- hydroxylated α-Al2O3(0001), with 5.1 terminal OH and 5.1 bridging OH per nm², O atom (bonded to H and C; accepting an H bond from O, donating an H bond to O) of intact adsorbed acetylacetone (enol), coverage 0.73 per nm²: r2SCAN+rVV10 (remark: a bond of the surface opens) bond length d(O-H) 1.05 Å, bond length d(O-C) 1.31 Å, H-to-acceptor distance in the hydrogen bond received from oxygen 2.04 Å, H···O distance of the donated hydrogen bond 1.44 Å, vertical distance above the highest heavy atom of the adsorbate-free surface 0.6 Å
- Pca2₁ Hf0.5Zr0.5O2 with 12.5% Ce on the cation sites, epitaxially strained to the (111) plane of the polar phase at 0% biaxial strain, in its own lowest-energy orientation, single Hf14Zr14Ce4O64 SQS: HSE06 on r2SCAN+rVV10 geometries (remark: not checked against measurements) calculated VBM–CBM gap (counting any defect levels) 3.9 eV
- Mg3CdTe4 (P-43m), Sb on Te's site, an ordered alloy, with the pure elements as reservoirs: HSE (remark: not checked against measurements) formation energy with the Fermi level at midgap 2.02 eV, ground-state defect charge for EF − EV = Eg/2 -1 e, formation energy (charge +3, Fermi level at VBM) 1.61 eV, formation energy (charge +2, Fermi level at VBM) 1.74 eV, formation energy (charge +1, Fermi level at VBM) 1.92 eV, formation energy (charge 0, Fermi level at VBM) 2.48 eV
- PtAl (P213), free-standing 0.73 nm thick (100) film, 6 atomic layers, both faces Al/Pt-terminated and cut 0.92 Å above the next Al/Pt layer, with 4.2 F atoms/nm² adsorbed in an ordered layer on the top face, 300 K, current along the more conductive in-plane <100> axis: r²SCAN (remark: not checked against measurements) Sharvin conductance per width GSh/W at a Fermi-level offset of -0.2 eV 3.41 G₀/nm, Sharvin conductance per width GSh/W at a Fermi-level offset of -0.1 eV 3.36 G₀/nm, Sharvin conductance per width GSh/W at a Fermi-level offset of +0.1 eV 3.59 G₀/nm, Sharvin conductance per width GSh/W at a Fermi-level offset of +0.2 eV 3.99 G₀/nm
- the reaction CHCC* → CH* + C2* on Al/Cu-terminated θ-CuAl2(101): r2SCAN+rVV10//rev-vdW-DF2 (remark: not checked against measurements; the surface itself rearranges) ΔE of reaction with adsorbates at infinite separation 0.86 eV
- a-HfO2 (6.7 F/nm²), surface Hf atom (bonded to 4 O and 2 F, and to O of the adsorbate; 3.3 Å below the adsorbate-free surface's top heavy atom) beside intact adsorbed hexafluoroacetylacetone (enol), adsorbate coverage of 0.84 per nm²: PBEsol ΔSCF on r2SCAN+rVV10 geometries (remark: its lab check passed, but had no case like this; one small patch, and a learned potential made the glass; the surface is metastable, as it has a lower form; its calibration, in a metal, may not carry over; a bond of the surface opens; less sure for a transition metal in a compound) Hf 4f7/2 BE (vs. E_vac of the adsorbate-free surface, one-point calibration to experiment) 22.40 eV
- HBr adsorbed on fluorinated MgO(111), with 13.1 bridging F per nm², coverage 1.09 per nm², intact: ωB97M-V//r2SCAN+rVV10 (remark: not checked against measurements) adsorption energy E_ads (negative = exothermic) -0.13 eV
- TiB2 (P6/mmm, #191), beryllium-on-boron substitution (Be_B), element-rich limits at μi = μi(pure element) or where a vacancy formation energy reaches zero, other compounds neglected: optB86b-vdW on r2SCAN geometries (remark: not checked against measurements; may not be converged with the cell's size) solution energy of Be under Ti-rich conditions, relative to bulk Be -0.33 eV, solution energy of Be under B-rich conditions, relative to bulk Be 1.32 eV
- Pca2₁ HfO2 with 6.25% Sr on cation sites, compensated by vacancies on 3.12% of O sites, (111) epitaxial film, biaxial strain of -2%, alloy modelled by one Hf30Sr2O62 SQS, spatially uniform switching where the spacer layers turn polar and the polar layers turn into spacers: r²SCAN (remark: the same calculation in r2SCAN+rVV10 missed its lab check; real films switch at far lower fields) forward-switching intrinsic Ec, from the steepest gradient of the energy–polarization path 7.4 MV/cm, Ec,int from the path's maximum slope, backward direction 4.2 MV/cm
- Al3Sc (Pm-3m), randomly placed Ti atoms on Sc sites, 5.8 per 100 lattice sites, or 23% of the Sc sites, atoms at rest, averaged over directions: PBEsol + Kubo-Greenwood (remark: the extrapolation to zero broadening is over 20% unsure) residual electrical resistivity 9.5 uOhm cm, ratio of residual resistivity ρ0 to defect content 1.6 μΩ cm per % of sites
- InGaZnO4 in the R3m structure with 11.1% P occupancy of the In positions (dopant density 1.4×10²¹ cm⁻³), Ga/Zn layer-ordered crystal, periodic neutral dopants on Cs sites, pristine r2SCAN cell, no SOC: HSE06 on r2SCAN geometries (remark: not checked against measurements; another form is close in energy, and other methods may prefer it) ΔE on doping of the lowest split VBM level -0.105 eV, spectral weight of the lowest VBM-derived level 22 %, doping-induced shift of the second-lowest sublevel of the split valence band edge 0.007 eV, VBM spectral weight (second split component from the bottom) 19 %, doping-induced shift of the third-lowest split valence band edge level 0.051 eV, spectral weight of level 3 (third-lowest in energy) of the split valence band edge 35 %
- diamond (C), substitutional indium impurity (In_C), net magnetization 2 μB (q = +1), 1 μB (q = 0): HISS (remark: the carrier changes its orbital on the way; such barriers missed their lab check, and real ones can be far lower) hole capture barrier from Marcus theory (initial charge state 0) 0.54 eV
- the product complex of the gas-phase ligand exchange Rh(C2H5)Cl2 + Zn(C2H5)2 → Rh(C2H5)2Cl + Zn(C2H5)Cl, singlet: ωB97X-D3(BJ) d(Rh–Cl) for the bond broken by the reaction 2.54 Å, Mayer bond order of the Rh–Cl bond broken in the reaction 0.41, d(Zn–C) for the bond broken by the reaction 3.25 Å, Mayer bond order of the Zn–C bond broken in the reaction 0.00, d(Rh–C) for the bond formed by the reaction 1.98 Å, Mayer bond order of the Rh–C bond formed in the reaction 1.02
- interstitially incorporated Co in amorphous Na2Si2O5, EF halfway between the valence and conduction band edges: r²SCAN (remark: not checked against measurements; a learned potential made the glass) most stable charge state 2 e
- amorphous SiO2 (1.4 free OH per nm²), ligand transfer O* + CF4 → O-CF3* + F*, which hands F to a top Si atom (originally bonded to 4 O), surface area of 1.45 nm² per cell: rev-vdW-DF2//r2SCAN+rVV10 (remark: not checked against measurements; one patch of a glass that a learned potential made; the site is in a strained three-membered ring; the surface is metastable, as it has a lower form) energy of adsorption before the reaction step (negative if bound) -0.21 eV, ΔE_rxn (separated reactants → product) -0.95 eV, reaction energy ΔE = E(product) − E(separated reactants), most favorable site found -1.76 eV
- Br loss from HfBr4* to give HfBr3* and Br* on the Si-terminated (210) facet of HfSi (axis convention b < c < a): harmonic transition-state theory on r2SCAN+rVV10//rev-vdW-DF2 (remark: the same calculation in rev-vdW-DF2 missed its lab check on barriers) log10 k_fwd (s⁻¹) at 200 °C 7.9, log10 k_fwd (s⁻¹) at 300 °C 8.7, log10 k_fwd (s⁻¹) at 400 °C 9.3, 300 °C reverse rate constant per site at unit coverages, log10(k/s⁻¹) 7.5, log10 of the reaction probability per incident gas molecule at 300 °C 0.0
- rhombohedral Bi2Te3, manganese-on-bismuth substitution (Mn_Bi), chemical potentials referenced to the elemental phases: rev-vdW-DF2 with HSE06 band edges (remark: not checked against measurements) formation energy with the Fermi level at midgap 0.57 eV, ground-state defect charge for EF − EV = Eg/2 -1 e
- Si0.5Ge0.5(100)-(2×1), with one F on each dimer atom, etch step (*GeF)(*Si)2SiF + F(g) → (*GeF)(*Si)SiF2 + *Si• (F• breaking the Si-Si back bond), at a site where one Si atom starts bonded to F at 1.59, Si at 2.35, Si at 2.36, Ge at 2.47 Å, 1.22 nm² cell: HSE06-D3(BJ)//r2SCAN+rVV10 (remark: not checked against measurements; its electronic state is in doubt; one random arrangement of the alloy) ΔE_rxn (separated reactants → product) -3.38 eV, reaction energy ΔE = E(product) − E(separated reactants), most favorable site found -3.53 eV
- Al3Zr (I4/mmm, #139), D0₂₃ structure, uniaxial tension along [110], all other stresses relaxed: r²SCAN frequency of the softest non-translational phonon mode in a small supercell under 15% tensile strain (negative values denote imaginary modes) 0.92 THz
- aqueous [Ga(H2PO4)3(H2O)3], octahedral, singlet, ligand bound by 3 phosphoryl O, protonated at phosphoryl O ×6; ligand, in any protonation state: phosphate: ωB97M-V/SMD//B3LYP-D4 with no outer waters (remark: a structure keeps a stray imaginary mode) q_IAO(Ga) 1.30 e, mean intrinsic atomic orbital (IAO) charge per H2PO4 ligand -0.61 e, mean IAO fragment charge per aquo ligand 0.18 e, most positive H atomic charge (IAO) 0.447 e
- Mo(C6H6)2 adsorbed on Mo(321) precovered with 1.2 C6H6 per nm², 1.67 nm² cell: rev-vdW-DF2 (remark: an adsorbate's ring lies on the surface, and has nearly left its metal) q_Bader(ads) -1.93 e, change in work function due to adsorption -0.44 eV, maximum harmonic vibrational wavenumber of the adsorbate 3076 cm^-1
- ZrB2 (P6/mmm), Ta migration by the interstitial mechanism: PBEsol on r2SCAN geometries (remark: not checked against measurements; may not be converged with the cell's size) formation energy of the highest transition state for Ta migration, referenced to bulk Ta 14.93 eV
- aqueous conversion of [Ti(C3H2O4)2(OH)2]²⁻ (octahedral, singlet, ligand bound by 4 carboxyl O) to [TiO(C3H2O4)2]²⁻ (square pyramidal, singlet, ligand bound by 4 carboxyl O), balanced by liquid water; ligand, in any protonation state: malonate: LC-ωPBE-D3(BJ)/SMD//B3LYP-D4 with no outer waters (remark: not checked against measurements) standard free energy change ΔG° at 25 °C -7.6 kJ/mol
- Si36O75H6 model of amorphous SiO2 with a 1:6 OH-to-Si ratio, one Cl2 molecule, at one cell's bottleneck, in a ring of 10 Si and 10 O atoms, centred 1.65 Å from the nearest atom of the undisturbed glass, closest contact Cl to H 2.58 Å: r2SCAN on r2SCAN+rVV10 geometries (remark: not checked against measurements; the glass is a bond-switching model) energy barrier for permeation from the gas phase to the highest saddle point on the most favourable path through the glass 1.68 eV, diffusion activation energy ED (maximum along the most favourable pathway through the glass, measured from the most stable site) 1.89 eV
- GaAs, gallium vacancy paired with a tin-on-gallium substitution (V_Ga–Sn_Ga), net magnetization 1 μB (q = -1), 0 μB (q = -2): HSE (-/2-) charge transition level above the VBM 0.50 eV, (-/2-) charge transition level below the CBM 0.85 eV
- interstitial F in non-crystalline Ga-Zn oxide of metal ratio Ga:Zn = 5:1, site where it relaxes to a fluoride ion in the -1 charge state, F coordinated to Ga (1.96 Å) and Zn (2.23 Å), Fermi level at the CBM, relative to ½F2: r²SCAN (remark: a learned potential made the glass; not checked against measurements; one site in one model) ΔEf (charge -1) -3.81 eV
- NH2/NH-terminated β-Si3N4(0001) (6.0 NH2/nm², 6.0 NH/nm²), etch step (*N)2(*NH)SiCl + HF(g) → (*N)2SiClF···*NH2 (HF adding across the Si-N back bond (to *NH)), simulation cell of 1.50 nm²: transition-state theory on HSE06-D3(BJ)//r2SCAN+rVV10 (remark: r2SCAN+rVV10 missed its lab check on barriers; a higher saddle may lie on the way) log10 of the rate constant in s⁻¹ for reaction from the adsorbed state at 25 °C -17.2, log10 of the rate constant in s⁻¹ for reaction from the adsorbed state at 250 °C -4.5, log10 of the rate constant in s⁻¹ for reaction from the adsorbed state at 600 °C 2.3
- amorphous indium gallium zinc oxide with an atomic ratio of In:Ga:Zn = 2:1:1, O atom (neighbours Ga at 1.83 Å (which has 4 O), In at 2.19 Å (5 O), In at 2.21 Å (6 O), In at 2.58 Å (6 O)), sample 5, generated by quenching, no defect introduced, smeared by 1 eV, energy axis anchored to the peak position measured for ZnO: r2SCAN with a full core hole (remark: not checked against measurements; a learned potential made the glass) peak absorption cross section at the oxygen K edge (1st peak out of 3) 1.04 Mb, X-ray absorption cross-section σ at the 2nd of 3 O K-edge peaks 1.01 Mb, O K-edge absorption cross section at the 3rd of 3 peaks 0.40 Mb
- rutile GeO2 (P42/mnm, #136), palladium-on-germanium substitution (Pd_Ge), charge 0, atom: O with 2 Ge at 1.86 to 1.89 Å and 1 Pd at 1.96 Å, 2.0 Å from the defect: r²SCAN ground-state Bader charge of O -1.12 e, O Bader charge variation ΔQ with respect to the perfect lattice 0.17 e
- the reaction CH3CH2I* → C2H5* + I* on Rh(111) precovered with 1.9 (Cp) per nm², 1.57 nm² cell: harmonic transition-state theory on r2SCAN+rVV10//rev-vdW-DF2 (remark: the same calculation in rev-vdW-DF2 missed its lab check on clean surfaces' barriers; any barrier to entering the layer is left out; the slab's lower magnetic state isn't used) log10(reaction probability per collision from the gas) at 300 °C, site blocking by the layer ignored 0.0
- hydroxylated rutile SnO2(110), with 4.7 terminal OH and 4.7 bridging OH per nm², C atom (in C2H6Al; bonded to 3 H and Al; one of 2 alike) of the adsorbed product of the step O-H* + AlMe3 → O-AlMe2* + CH4, coverage 0.78 per nm²: HSE06 ΔSCF on r2SCAN+rVV10 geometries (remark: its lab check passed, but had no case like this; the product may have lower forms) C 1s BE (vs. E_vac of the adsorbate-free surface, one-point calibration to experiment) 288.09 eV
- AlN, oxygen-on-nitrogen substitution paired with a magnesium-on-aluminum substitution (O_N–Mg_Al), charge +1, spin 1/2, about Cs symmetry, nucleus: Mg with 3 N at 1.98 to 2.21 Å and 1 O at 2.02 Å, part of the defect, 2.21 Å from the atom with the most spin: DD-PBE0 on HSE06 geometries (remark: the isotropic part lacks core polarization) isotropic hyperfine constant a(²⁵Mg) 10.4 MHz, b(²⁵Mg) = (A∥ − a)/2 -2.03 MHz